Calculated properties

compound & system & theory & mean length of the stretching bonds [Å] & Cartesian force constant between the bond's two atoms (along the bond) [eV/Å²] & share of the named motion in the band [%] \\
\hline
α-cristobalite SiO$_2$(101) surface with 4.9 single silanol groups per nm² & band of the C-C stretch of CH bonded to two C and Ru (the lower in wavenumber of 2 such; one mode per cell) at the reacting site before the step O-Ru(C5H5)* + HCOOH → O-Ru(O2CH)* + CpH (earlier: RuCp2 binds at O-H and loses Cp as CpH), supercell cross-section 1.6 nm² & r2SCAN+rVV10 & 1.435 & 27.6 & 77 \\